Computed values

tetragonal ordered Ge$_{0.1}$Si$_{0.9}$ (I-4) / MS1 (remark: doubtful) / electron band mass 0.27 mₑ
monoclinic BePb$_{2}$SnTe$_{4}$ (beryllium lead tin telluride) (P2/m) / DFT-r2SCAN / mean Be-site bond distance (CN = 6) 2.887 Å
rhombohedral CsRhF$_{6}$ (cesium rhodium fluoride) (R-3) / DFT-r2SCAN / formation energy -2.09 eV/atom
Hf2TiTe6 (P-3m1), +2% biaxial strain in the (0001) plane, other dimensions held / r²SCAN+D3(BJ) / avg. NN distance r$_{NN}$ 2.860 Å / distance from tellurium to the closest atom in its first coordination shell 2.810 Å / maximum distance from Te to its first-shell neighbors 2.886 Å
cubic YZrSn$_{4}$ intermetallic (F-43m) / DFT-PBEsol / density of states within about 0.2 eV of the Fermi energy 1.069 states/eV per atom
BaSr2Sc4O9 (R-3m) / SevenNet-0 (machine-learned potential) / stiffness matrix element C44 34.16 GPa / highest zone-center phonon frequency of the computed cell 716.2 cm-1 / ν$_{VRH}$ 0.294 / polycrystalline longitudinal sound velocity 6.524 km/s / aggregate shear-wave velocity V$_{S}$ 3.521 km/s / Θ$_{D}$ (elastic) 480.7 K
trigonal ordered Sn$_{0.25}$Ge$_{0.125}$Si$_{0.625}$ (P3m1) / GFN1-xTB (tight binding) / modulus of rigidity (Hill average) 27.18 GPa / Young's modulus E in the Hill approximation 71.89 GPa / stiffness matrix element C11 100.4 GPa / stiffness matrix element C12 48.89 GPa / stiffness matrix element C13 42.55 GPa / stiffness matrix element C33 143.8 GPa
orthorhombic CoNi$_{3}$Cu$_{2}$Sn$_{2}$ intermetallic (Fmmm) / DFT-PBEsol / compression modulus 177 GPa